First-principles data

Crystal & Space group & Functional & Result \\
\hline
PtCu2Zn6 & P-3m1, trigonal & DFT (r2SCAN) & hyperbolic bandwidth 0.00 eV; interband ε_2 averaged over 800–2500 nm 37 \\
Y4PtTe3 & Cmmm, orthorhombic & r²SCAN+rVV10 & plasma frequency ω_p 2.35 eV; √⟨v_F²⟩ 3.33 ×10⁵ m/s; figure of merit ρ_0λ 32.5 ×10⁻¹⁶ Ω m²; smallest intraband plasma frequency 1.95 eV; maximum plasma frequency 2.66 eV; product of resistivity and electron mean free path along the most favourable axis 26.3 ×10⁻¹⁶ Ω m² \\
TlVO(SO4)2 & P212121, orthorhombic & r²SCAN shifted to the HSE06 gap & direct absorption onset at α = 1 μm⁻¹ 2.98 eV; calculated absorption edge offset above E_g 0.26 eV; direct absorption onset at α = 10 μm⁻¹ 3.28 eV; α at 589 nm (direct transitions only) 0.00 per μm; ideal solar cell efficiency for a 0.5 μm thick absorber with direct absorption only 4.3 % \\
Tl2TcI4Br2 & C2/m & hybrid DFT (HSE06) & calculated band gap E_g 1.68 eV \\
La3Rh3Bi4 & I-43d, cubic & r²SCAN+rVV10 & imaginary part of the interband dielectric function at 3 eV 14; imaginary part of the interband dielectric function at 5 eV 10 \\
LaSc2Co & C2/m, monoclinic & DFT (r2SCAN) & net spin moment 0.00 μB per atom \\
Sr6Pd3Au & P21/m, monoclinic & DFT (r2SCAN) & Pd–Pd nearest-neighbor distance 2.83 Å; minimum Pd–Au interatomic distance 2.91 Å; minimum Sr–Pd interatomic distance 3.00 Å \\
YSc2Pd9 & P4/mmm, tetragonal & DFT (r2SCAN) & g(E_F) 0.52 per eV per atom \\
NaTlTe2 & P-6m2 & r²SCAN+rVV10 & atomic volume 35.0 A^3/atom \\
VW & P21/m, monoclinic & DFT (r2SCAN) & atomic volume 14.6 A^3/atom \\
Ba3PdPt & C2/m, monoclinic & DFT (r2SCAN) & number of interstitial electrons per formula unit 0.04 \\
K6I3Br2Cl & C2/m & r²SCAN+rVV10 & Cl 3p PDOS per atom integrated over occupied states 5.8; occupied Cl 3p band centre relative to the VBM -1.71 eV \\